Computed values

r²SCAN predicts that Ca2ZnSn2 (C2/m, monoclinic) has a calculated VBM–CBM gap of 0.0 eV.
PET-OMat-S (machine-learned potential) gives SrEu2Al6Ge6 (P-31m, trigonal) a shear modulus (VRH average) of 31.74 GPa, a Young's modulus (Voigt–Reuss–Hill average) of 79.98 GPa, an elastic constant C11 of 103.7 GPa, an elastic constant C12 of 32.37 GPa, an elastic constant C13 of 34.85 GPa and an elastic constant C33 of 89.06 GPa.
PBEsol+DMFT predicts that KYFeCl6 (P312) has a highest long-lived on-site d-electron moment in the paramagnetic (PM) phase of 3.878 μ_B and a max. d-shell μ_inst of 3.894 μ_B.
HSE06+D3 gives C14H12Cl6Si2 (P-1, triclinic) (+1.5% biaxial (001) strain at constant perpendicular cell length) an avg. NN distance r_NN of 1.319 Å, a shortest C–neighbor distance in the first coordination shell of 1.082 Å and a largest C–ligand distance in the first coordination shell of 1.512 Å.
r²SCAN+D3(BJ) predicts that LiGaSTe (P3m1, trigonal) has a calculated VBM–CBM gap of 0.0 eV.
HSE predicts that Si24H56BiI9N4 (P-1, triclinic) has a calculated minimum direct energy gap of 3.038 eV.
GGA-PBEsol gives Ir2ZnAl (Fm-3m, cubic) (remark: doubtful) a density of states within about 0.4 eV of the Fermi energy of 0.269 states/eV per atom.
r²SCAN gives RbKC2O2 (Cmcm, orthorhombic) (uniaxial [010] strain of +3%) a strain energy of 3.478 meV/atom and a stress along the uniaxial loading direction (positive for tension) of 2.220 GPa.
BEEF-vdW gives TiRu4Ge3 (I4/mmm, tetragonal) an average volume per atom of 14 Å³/atom.
PBEsol+DMFT predicts that CrIr3 (Pm-3m, cubic) ([110], [001] shear strain component = +0.75%) has a highest long-lived on-site d-electron moment in the paramagnetic (PM) phase of 0.969 μ_B, a max. d-shell μ_inst of 2.244 μ_B and a mass enhancement factor of 1.679.
PET-MAD-S 1.6 (machine-learned potential) predicts that CdGa4P4Se (R3m, rhombohedral) has an elastic constant C44 of 33.62 GPa, a ν_VRH of 0.261, an isotropic aggregate V_P of 5.239 km/s, a polycrystalline transverse sound velocity of 2.980 km/s and a Debye temperature derived from elastic moduli of 354.0 K.
BEEF-vdW gives CaHgGa6 (P4/mmm, tetragonal) (under an applied pressure of 5 GPa) an average volume per atom of 21 Å³/atom.